DFT results

- SnTiC2 (space group R-3m, no. 166), under biaxial strain of -3.6% in the (0001) plane: PET-OMat-S (machine-learned potential) E(ε) − E(0) 37.18 meV atom⁻¹, mean in-plane stress σ∥ (positive = tensile) -14.49 GPa
- Ge3Si3N8 (space group P-6), -2.25% biaxial strain in the (0001) plane: DFT-PBEsol (remark: doubtful) E(ε) − E(0) 17.84 meV atom⁻¹
- CdTe, under biaxial strain of -1.5% in the (001) plane: DFT-PBEsol (remark: doubtful: the run may have ended in a false, metastable or unconverged electronic or spin state) E(ε) − E(0) 3.360 meV atom⁻¹
- Hf2Zr3MoN6 (space group Cm, no. 8), -2.25% biaxial strain in (100), no Poisson relaxation: PET-OMat-S (machine-learned potential) E(ε) − E(0) 22.95 meV atom⁻¹, mean in-plane stress σ∥ (positive = tensile) -14.99 GPa
- HfO2 (space group P42/nmc), -3% biaxial strain in the (001) plane: MACE-MPA-0 (machine-learned potential) E(ε) − E(0) 38.78 meV atom⁻¹, mean in-plane stress σ∥ (positive = tensile) -19.23 GPa
- Mn3Ga (space group Pm, no. 6), +1.5% biaxial strain in (001), no Poisson relaxation: SevenNet-l3i5 (machine-learned potential) (remark: doubtful) E(ε) − E(0) 4.589 meV atom⁻¹, mean in-plane stress σ∥ (positive = tensile) 3.769 GPa
- HfZrO4 (space group Pmmn), +1% uniaxial strain along [100], other dimensions held: SevenNet-0 (machine-learned potential) E(ε) − E(0) 1.181 meV atom⁻¹, stress along the uniaxial loading direction (positive for tension) 3.266 GPa
- In3GaN4 (space group P3m1, no. 156), under biaxial strain of +1.5% in the (0001) plane: DFT-PBEsol E(ε) − E(0) 5.017 meV atom⁻¹, mean in-plane stress σ∥ (positive = tensile) 3.782 GPa
- B32 LiAl, under biaxial strain of +1.5% in the (001) plane: SevenNet-l3i5 (machine-learned potential) E(ε) − E(0) 1.233 meV atom⁻¹, mean in-plane stress σ∥ (positive = tensile) 0.823 GPa
- In4Te3S (space group Cmmm, no. 65), under biaxial strain of +0.8% in the (001) plane: DFT-PBE E(ε) − E(0) 0.607 meV atom⁻¹, mean in-plane stress σ∥ (positive = tensile) 0.400 GPa
- MgHgSe2 (space group R3m, no. 160), under biaxial strain of -1.6% in the (0001) plane: vdW-DF-C09 E(ε) − E(0) 3.343 meV atom⁻¹, mean in-plane stress σ∥ (positive = tensile) -1.210 GPa
- C15 RbBi2, +2% biaxial strain in (001), no Poisson relaxation: PET-OMat-S (machine-learned potential) E(ε) − E(0) 6.460 meV atom⁻¹, mean in-plane stress σ∥ (positive = tensile) 1.286 GPa